compound  symmetry  system  functional  remark  result
Th$_{3}$WN$_{6}$  Cmc2$_{1}$, No. 36  -  r2SCAN  -  electronic permittivity by r2SCAN 7.01
HgIn$_{4}$P$_{4}$S  I$\bar{4}$, No. 82  temperature: 900, bands: hse06, carriers: holes, doping: 19  r2SCAN's bands fitted to HSE06's (with spin-orbit coupling)  -  band gap of the bands used, in HSE06 with spin-orbit coupling 0.99 eV
NaCrGe2O6  C2/c  -  the spin-polarised Bethe-Salpeter equation (on G0W0's levels from HSE06)  -  energy of the lowest d-d exciton by the Bethe-Salpeter equation 1.77 eV
GaAlAsP  R3m, No. 160  -  r2SCAN's bands fitted to HSE06's (with spin-orbit coupling)  -  band gap of the bands used, in HSE06 with spin-orbit coupling 1.96 eV
Ca$_{4}$CoNi$_{2}$C$_{5}$  C2/m, No. 12  -  r2SCAN+rVV10  -  formation energy -0.2 eV/atom
zinc-blende GaP  F-43m  carriers: holes  PBEsol, with HSE06's band energies  -  hole mobility from full matrix elements, along the best axis 260 cm²/(V s); weighted hole mobility, the mobility times the density-of-states mass to the power 3/2 210 cm²/(V s); momentum relaxation time of holes 72 fs; size of the Seebeck coefficient with 10¹⁸ holes per cm³, by that model 430 μV/K; acoustic phonons' share of the holes' resistance, to the nearest 5% 30 %; holes' density-of-states mass on HSE06's bands 0.87 mₑ
MgGaON  Pca2$_{1}$, No. 29  -  r2SCAN  -  lattice thermal conductivity in its best direction at 300 K by the Boltzmann equation in r2SCAN 65.29 W/(m K)
ZnHfN2  P3m1  -  r2SCANh  -  calculated least direct gap 3.67 eV; calculated band gap with spin-orbit coupling 3.28 eV; density 9.39 g/cm³; energy above competing phases -73 meV/atom
Ti3Mn  Fm-3m  -  r2SCAN  -  shear modulus 52 GPa; Young's modulus 130 GPa
BaSn$_{3}$S$_{4}$  Pm, No. 6  -  r2SCAN+rVV10  -  density 4.89 g/cm³; energy above competing phases 43 meV/atom; cohesive energy 4.11 eV/atom
HgCd$_{2}$Se$_{2}$S  Cmc2$_{1}$, No. 36  -  r2SCAN's bands fitted to HSE06's (with spin-orbit coupling)  -  band gap of the bands used, in HSE06 with spin-orbit coupling 1.17 eV
BiMg$_{2}$FeO$_{6}$  R3, No. 146  -  Boltzmann equation in r2SCAN  without scattering by spins  ratio of the best direction's lattice thermal conductivity to the worst's at 300 K by the Boltzmann equation in r2SCAN 1.07; lattice thermal conductivity in its worst direction at 300 K by the Boltzmann equation in r2SCAN 7.80 W/(m K); mean lattice thermal conductivity in r2SCAN at 300 K 7.99 W/(m K)
Ga$_{2}$GeTe  I$\bar{4}$2d, No. 122  -  r2SCANh  -  volume 26 Å³/atom
CaFe$_{3}$Ti$_{4}$O$_{12}$  Im$\bar{3}$, No. 204  -  r2SCAN+U, with HSE06's ε∞  -  highest vibration at Γ, with the longitudinal shift 774 cm⁻¹; largest principal refractive index 2.40
ZnSc$_{2}$S$_{4}$  Fd$\bar{3}$m, No. 227  -  r2SCAN+rVV10  -  shear modulus 37 GPa; Young's modulus 96 GPa
(1$\bar{2}$0)-oriented Hf$_{7}$N$_{8}$ surface  P$\bar{1}$, No. 2  -  r2SCAN  -  work function 2.2 eV